Computed values

* Sr2NiO4 (space group Fd-3m): DFT (PBEsol) volume 15.1 Å³/atom
* Nb3Cr2 (space group P4/mmm): PET-OMat-S (machine-learned potential) volume 15.6 Å³/atom